Computed values

CdHg2SeO6(100) surface in P-1, 11.9 Å film | HSEsol | electron affinity 5.19 eV